| formula | symmetry | theory | result |
|---|---|---|---|
| Au4Sn3 | I-43d | DFT-r2SCAN | elastic stiffness constant C11 90.4 GPa; elastic stiffness constant C12 86.3 GPa; elastic stiffness constant C44 12.6 GPa |
| Fe₃NiAs₄ | Pm | DFT-r2SCAN | elastic stiffness constant C44 79.5 GPa; elastic stiffness constant C55 94.7 GPa; elastic stiffness constant C66 101 GPa; elastic stiffness constant C15 -0.4 GPa; elastic stiffness constant C25 -2.3 GPa; elastic stiffness constant C35 -0.5 GPa |
| CaIn₂Se₄ | Cccm | r²SCAN+rVV10 | elastic stiffness constant C44 8.9 GPa; elastic stiffness constant C55 17.0 GPa; elastic stiffness constant C66 19.8 GPa |
| Pr₂BC | C2/m | r²SCAN+rVV10 | elastic stiffness constant C46 1.2 GPa |
| AgBiP2Se6 | R-3 | r²SCAN+rVV10 | elastic stiffness constant C15 5.5 GPa |
| NiMnPdS4 | Imma | DFT-r2SCAN | elastic stiffness constant C44 36.8 GPa; elastic stiffness constant C55 30.0 GPa; elastic stiffness constant C66 28.5 GPa |
| CaSnP | P4/nmm | r²SCAN+rVV10 | elastic stiffness constant C11 89.7 GPa; elastic stiffness constant C12 56.7 GPa; elastic stiffness constant C13 17.5 GPa; elastic stiffness constant C33 119 GPa; elastic stiffness constant C44 26.7 GPa; elastic stiffness constant C66 51.6 GPa |
| Ca₂AgSn₈ | P4/mmm | DFT-r2SCAN | elastic stiffness constant C11 66.9 GPa; elastic stiffness constant C12 36.9 GPa; elastic stiffness constant C13 46.4 GPa; elastic stiffness constant C33 59.6 GPa; elastic stiffness constant C44 7.0 GPa; elastic stiffness constant C66 24.0 GPa |